Simulation summary

When monoclinic Sr2CaPbS4 [P2/m, #10] is calculated with rev-vdW-DF2, the mean electron mass is 0.48 m_e.